Calculated properties

L10 CuNi (P4/mmm, no. 123) / EAM (force field) / mixing enthalpy (reference states: Ni and Cu, both in space group Fm-3m) 22.15 meV/atom